Ti3SiN2 (space group P63/mmc) | r2SCAN, with independent particles | optical constant k of the film at 193 nm: 2.20 | n (film, λ = 193 nm): 2.25 | absorber thickness for OD = 3 at λ = 193 nm: 47 nm
CaNi7O12 (space group Im-3) | r2SCAN, with independent particles | optical constant k of the film at 193 nm: 1.13 | n (film, λ = 193 nm): 1.11 | absorber thickness for OD = 3 at λ = 193 nm: 98 nm
Sc2TeO6 (space group P321) | r2SCAN with the gap of HSE06, with independent particles | optical constant k of the film at 193 nm: 0.26 | n (film, λ = 193 nm): 2.55
Au4Cd10As (space group R3m) | r2SCAN, with independent particles | optical constant k of the film at 193 nm: 1.32 | n (film, λ = 193 nm): 0.78
Y6In2N (space group Fm-3m) | r2SCAN, with independent particles | optical constant k of the film at 193 nm: 1.92 | n (film, λ = 193 nm): 1.01 | absorber thickness for OD = 3 at λ = 193 nm: 59 nm
LaPtIn (space group P-62m) | r2SCAN, with independent particles | optical constant k of the film at 193 nm: 1.97 | n (film, λ = 193 nm): 1.05 | absorber thickness for OD = 3 at λ = 193 nm: 57 nm
In4SbTe3 (space group I4/mmm) | r2SCAN, with independent particles | optical constant k of the film at 193 nm: 1.79 | n (film, λ = 193 nm): 1.23
Sc5ZrCo4 (space group P4/mmm) | r2SCAN, with independent particles | optical constant k of the film at 193 nm: 2.01 | n (film, λ = 193 nm): 1.02 | absorber thickness for OD = 3 at λ = 193 nm: 56 nm
SrScSi4N7 (space group P63mc) | r2SCAN with the gap of HSE06, with independent particles | optical constant k of the film at 193 nm: 0.59 | n (film, λ = 193 nm): 2.38
FeCo3Al2 (space group P-3m1) | r2SCAN+rVV10, with independent particles | optical constant k of the film at 193 nm: 1.90 | n (film, λ = 193 nm): 2.06
Sc3IrO6 (space group R-3) | r2SCAN with the gap of HSE06, with independent particles | optical constant k of the film at 193 nm: 0.17 | n (film, λ = 193 nm): 2.59
LiAg6F12 (space group R-3) | r2SCAN, with independent particles | optical constant k of the film at 193 nm: 0.20 | n (film, λ = 193 nm): 1.53
HfNb2C3 (space group P-3m1) | r2SCAN, with independent particles | optical constant k of the film at 193 nm: 2.27 | n (film, λ = 193 nm): 2.13
MgPd3As (space group C2/m) | r2SCAN+rVV10, with independent particles | optical constant k of the film at 193 nm: 1.64 | n (film, λ = 193 nm): 1.47 | absorber thickness for OD = 3 at λ = 193 nm: 67 nm
ScMg2Zn (space group I4/mmm) | r2SCAN, with independent particles | optical constant k of the film at 193 nm: 1.95 | n (film, λ = 193 nm): 0.48 | absorber thickness for OD = 3 at λ = 193 nm: 61 nm
PtSbTe (space group P213) | r2SCAN+rVV10, with independent particles | optical constant k of the film at 193 nm: 2.13 | n (film, λ = 193 nm): 1.37
Pd2SnBi (space group Pmmn) | r2SCAN+rVV10, with independent particles | optical constant k of the film at 193 nm: 1.82 | n (film, λ = 193 nm): 1.23
Ti4O3N (space group Pm-3m) | r2SCAN, with independent particles | optical constant k of the film at 193 nm: 0.90 | n (film, λ = 193 nm): 2.16 | absorber thickness for OD = 3 at λ = 193 nm: 116 nm
SrNi2P4 (space group Fddd) | r2SCAN, with independent particles | optical constant k of the film at 193 nm: 1.82 | n (film, λ = 193 nm): 1.97
NaLaScSbO6 (space group Pc) | r2SCAN with the gap of HSE06, with independent particles | optical constant k of the film at 193 nm: 0.29 | n (film, λ = 193 nm): 2.78
Sc2FeCo5B2 (space group P4/mbm) | r2SCAN, with independent particles | optical constant k of the film at 193 nm: 2.08 | n (film, λ = 193 nm): 1.43
CuAlGeS4 (space group I-4) | r2SCAN with the gap of HSE06, with independent particles | optical constant k of the film at 193 nm: 1.20 | n (film, λ = 193 nm): 2.56
MgZr2 (space group R-3m) | r2SCAN, with independent particles | optical constant k of the film at 193 nm: 1.89 | n (film, λ = 193 nm): 0.99
Y3NbO (space group Pm-3m) | r2SCAN, with independent particles | optical constant k of the film at 193 nm: 1.63 | n (film, λ = 193 nm): 1.44